Relaxed structures from a DFT study of AlH(CH3)2 adsorbed on Al-terminated Al3Ti(110) precovered with 3.6 CH3CH(CH3)O per nm²

They can include metastable forms and reference structures, such as a clean host or a free molecule. Learned potentials proposed many of the starting structures, and made any amorphous part.

A slab (Al67C17H42O5Ti18), relaxed in rev-vdW-DF2 with the first 48 atoms held:
149
Lattice="10.842 0 0 -2.7105 12.9145 0 0 0 30" pbc="T T F"
Al 1.355 2.152 6
Al 4.066 2.152 6
Al 6.776 2.152 6
Al 9.487 2.152 6
Al -1.355 6.457 6
Al 1.355 6.457 6
Al 4.066 6.457 6
Al 6.776 6.457 6
Al -1.355 10.762 6
Al 1.355 10.762 6
Al 4.066 10.762 6
Al 6.776 10.762 6
Al 0 0 7.355
Ti 2.711 0 7.355
Al 5.421 0 7.355
Ti 8.132 0 7.355
Ti 0 4.305 7.355
Al 2.71 4.305 7.355
Ti 5.421 4.305 7.355
Al 8.132 4.305 7.355
Al 0 8.61 7.355
Ti 2.711 8.61 7.355
Al 5.421 8.61 7.355
Ti 8.131 8.61 7.355
Al 1.355 2.152 8.71
Al 4.066 2.152 8.71
Al 6.776 2.152 8.71
Al 9.487 2.152 8.71
Al -1.355 6.457 8.71
Al 1.355 6.457 8.71
Al 4.066 6.457 8.71
Al 6.776 6.457 8.71
Al -1.355 10.762 8.71
Al 1.355 10.762 8.71
Al 4.066 10.762 8.71
Al 6.776 10.762 8.71
Ti 0 0 10.066
Al 2.711 0 10.066
Ti 5.421 0 10.066
Al 8.132 0 10.066
Al 0 4.305 10.066
Ti 2.71 4.305 10.066
Al 5.421 4.305 10.066
Ti 8.132 4.305 10.066
Ti 0 8.61 10.066
Al 2.711 8.61 10.066
Ti 5.421 8.61 10.066
Al 8.131 8.61 10.066
Al 1.364 2.143 11.417
Al 9.475 2.148 11.411
Al 4.082 2.153 11.41
Al 6.758 2.158 11.405
Al 1.348 6.448 11.425
Al -1.348 6.45 11.424
Al 4.067 6.474 11.413
Al 6.775 6.475 11.418
Al -1.354 10.741 11.421
Al 1.355 10.746 11.416
Al 4.073 10.764 11.415
Al 6.768 10.76 11.42
Ti 8.133 0.021 12.71
Ti -0.001 4.269 12.724
Ti 5.421 4.328 12.714
Ti -0.011 12.902 12.725
Al 0.002 8.574 12.829
Ti 2.713 8.614 12.758
Al 5.423 8.632 12.826
Ti 8.131 8.606 12.752
Al 2.712 12.909 12.921
Al 2.709 4.29 13.022
Al 8.13 4.31 13.021
Al 8.125 12.896 13.002
Al 1.332 2.122 14.078
Al 3.967 2.067 14.059
Al 6.849 2.111 14.063
Al 9.502 2.139 14.061
Al 1.421 6.526 14.099
Al 4.068 6.469 14.115
Al 6.777 6.498 14.13
Al 9.43 6.543 14.098
Al -1.36 10.736 14.119
Al 1.355 10.733 14.122
Al 4.018 10.681 14.089
Al 6.832 10.689 14.098
O 5.394 2.428 15.256
O 0.01 6.249 15.366
O 5.422 10.934 15.386
O 5.413 6.625 15.492
O 0 10.585 15.473
H 7.961 0.027 15.894
H -0.376 4.296 15.969
H -0.186 8.605 16.083
H 5.158 8.606 16.073
H 4.689 4.036 16.35
H 7.166 4.116 16.324
H 2.051 4.793 16.359
C -0.072 5.249 16.443
C 5.376 11.974 16.419
C 5.264 3.111 16.546
H 7.534 12.193 16.506
C 5.33 7.626 16.556
H 2.109 9.413 16.648
C -0.048 9.597 16.552
H 7.479 7.878 16.652
H 3.24 11.783 16.731
H 8.74 5.821 16.915
H 3.221 7.274 16.86
H 8.674 9.882 16.853
H 3.51 1.94 17.073
C 6.642 3.481 17.056
C 1.281 5.069 17.1
H 7.251 2.58 17.24
C 6.685 11.995 17.182
C 6.635 7.669 17.326
C 1.26 9.616 17.319
C 4.175 11.723 17.31
C -1.138 5.69 17.426
C 4.152 7.281 17.445
C -1.237 9.917 17.437
C 4.491 2.209 17.495
H 1.59 5.992 17.615
H 5.052 1.281 17.686
H 6.856 11.039 17.701
H 1.222 4.26 17.846
H 6.815 6.711 17.84
H 1.411 10.595 17.801
H 4.235 10.728 17.779
H 4.29 6.287 17.901
H -0.862 6.646 17.901
H -1.131 10.925 17.871
H 6.663 12.802 17.933
H 6.559 4.041 18.002
H 6.597 8.467 18.085
H 1.248 8.839 18.1
H 4.131 12.481 18.107
H 9.58 4.93 18.214
H 4.044 8.026 18.25
H -1.319 9.185 18.256
H 4.327 2.721 18.457
H 7.948 1.358 19.379
H 6.944 2.452 20.319
H -0.628 3.522 20.327
C 7.748 1.7 20.407
H 7.342 0.851 20.977
Al 9.363 2.482 21.199
H 0.125 1.569 22.974
C 9.975 2.051 23.009
H 9.298 1.377 23.554
H 10.106 2.962 23.615

A slab (Al66C15H35O5Ti18), relaxed in rev-vdW-DF2 with the first 48 atoms held:
139
Lattice="10.842 0 0 -2.7105 12.9145 0 0 0 30" pbc="T T F"
Al 1.355 2.152 6
Al 4.066 2.152 6
Al 6.776 2.152 6
Al 9.487 2.152 6
Al -1.355 6.457 6
Al 1.355 6.457 6
Al 4.066 6.457 6
Al 6.776 6.457 6
Al -1.355 10.762 6
Al 1.355 10.762 6
Al 4.066 10.762 6
Al 6.776 10.762 6
Al 0 0 7.355
Ti 2.711 0 7.355
Al 5.421 0 7.355
Ti 8.132 0 7.355
Ti 0 4.305 7.355
Al 2.71 4.305 7.355
Ti 5.421 4.305 7.355
Al 8.132 4.305 7.355
Al 0 8.61 7.355
Ti 2.711 8.61 7.355
Al 5.421 8.61 7.355
Ti 8.131 8.61 7.355
Al 1.355 2.152 8.71
Al 4.066 2.152 8.71
Al 6.776 2.152 8.71
Al 9.487 2.152 8.71
Al -1.355 6.457 8.71
Al 1.355 6.457 8.71
Al 4.066 6.457 8.71
Al 6.776 6.457 8.71
Al -1.355 10.762 8.71
Al 1.355 10.762 8.71
Al 4.066 10.762 8.71
Al 6.776 10.762 8.71
Ti 0 0 10.066
Al 2.711 0 10.066
Ti 5.421 0 10.066
Al 8.132 0 10.066
Al 0 4.305 10.066
Ti 2.71 4.305 10.066
Al 5.421 4.305 10.066
Ti 8.132 4.305 10.066
Ti 0 8.61 10.066
Al 2.711 8.61 10.066
Ti 5.421 8.61 10.066
Al 8.131 8.61 10.066
Al 1.341 2.143 11.402
Al 6.794 2.153 11.367
Al 9.51 2.151 11.412
Al 4.069 6.44 11.421
Al 1.348 6.452 11.398
Al 6.792 6.456 11.429
Al 9.475 6.471 11.414
Al -1.345 10.765 11.446
Al 1.369 10.762 11.405
Al 4.042 10.758 11.414
Al 6.756 10.76 11.363
Al 4.057 2.145 11.457
Ti 0.009 4.325 12.739
Ti 8.118 8.666 12.734
Ti -0.004 12.903 12.74
Ti 8.129 0.003 12.75
Ti 5.426 4.268 12.766
Ti 2.706 8.568 12.756
Al 5.412 0.053 12.892
Al 8.149 4.32 12.884
Al 8.133 12.847 12.889
Al 2.719 4.235 12.996
Al -0.02 8.642 13.028
Al 5.413 8.558 13
Al 1.426 2.027 14.045
Al 6.785 2.179 13.995
Al 1.373 6.435 14.031
Al 6.754 10.736 13.991
Al 1.282 10.876 14.047
Al 9.412 2.084 14.056
Al -1.302 6.411 14.094
Al 4.06 6.397 14.083
Al 6.708 6.365 14.112
Al 4.139 10.82 14.055
Al 4.092 2.154 14.358
Al -1.382 10.762 14.351
O 0.001 2.398 15.239
O 2.709 10.498 15.239
O 8.13 6.577 15.357
O 4.157 2.203 16.123
O -1.568 10.668 16.115
H 8.169 8.459 16.263
H 6.334 0.615 16.462
H 0.559 4.731 16.496
H 7.161 12.32 16.483
H 1.974 3.638 16.602
C 8.127 7.402 16.581
H 2.226 8.181 16.558
H 0.773 9.229 16.587
H 3.89 0.234 16.71
C 0.039 2.644 16.69
H 9.002 3.727 16.71
H 5.959 7.359 16.725
C 2.66 10.293 16.695
H -1.22 12.624 16.711
H -0.562 7.23 16.795
H 4.565 9.272 16.78
H 8.836 1.967 16.99
C 0.954 3.821 16.974
C 1.786 9.091 16.996
H 4.677 11.045 17
C 4.324 1.189 17.089
H 0.462 1.726 17.136
H 2.197 11.206 17.109
C -1.685 11.685 17.091
C 9.464 2.848 17.192
C 4.074 10.153 17.225
C 6.843 7.129 17.342
C 5.813 0.967 17.369
C -1.476 7.07 17.389
C 7.68 11.957 17.386
H 6.784 6.072 17.646
H 6.271 1.919 17.682
H 9.344 6.023 17.73
H 7.193 11.023 17.712
H 1.016 3.99 18.061
H 1.697 8.955 18.085
H 5.971 0.224 18.168
H 2.508 1.678 18.181
H 6.801 7.76 18.243
H 0.122 11.111 18.158
H 7.557 12.709 18.184
H 9.474 3.015 18.281
H -1.418 7.728 18.27
H 4.053 10.021 18.318
C 3.587 1.581 18.368
C -0.948 11.26 18.359
H 3.963 2.551 18.728
H -1.365 10.309 18.729
H 3.734 0.828 19.157
H -1.05 12.018 19.151
